Computed values

spinel GeNi₂O₄
functional: RPBE
magnetic moment per atom: 0.55 μB/atom

TiZrBa₂O₆ (P4mm, #99), (001) biaxial strain, ε∥ = -3.6%, ε⊥ = 0
functional: PBE
remark: doubtful
average electron effective mass: 0.66 m_0

c-BN, uniaxial [111] strain of +1.5%
functional: GFN1-xTB (tight binding)
theoretical band gap: 9.33 eV
measured: unstrained BN (zincblende, F-43m): band gap = 6.4 eV (300 K)

PbSiC₂ (P4̄m2, #115)
functional: LDA
theoretical minimum direct band gap: 1.585 eV